Task: estimate the r2SCAN+rVV10 result for a vertical GeS/PdS2 heterostructure of monolayers.
Answer: interfacial dipole -0.034 eV